{"compound": "MoNi4", "space_group": "I4/m", "method": "LDA", "near-Fermi-level density of states (DOS, window half-width ≈ 0.4 eV) [states/eV per atom]": 1.075}
{"compound": "IrNiCu2", "space_group": "P4mm", "system": "(110) surface, 9.2 Å film", "method": "MGGAC", "E_vac − EF [eV]": 5.0}